Computed values

We ran r2SCAN meta-GGA on the Cl-decorated interface (8.2 Cl/nm²) between two Si-terminated fluorite CoSi2(111) crystals (aligned leads with parallel close-packed rows, layers given bottom to top) (remark: this method missed its lab check; an idealized interface; a small or negative work is unsure; a lower structure may exist) and found that its W_sep at the weakest cut is 0.08 J m-2.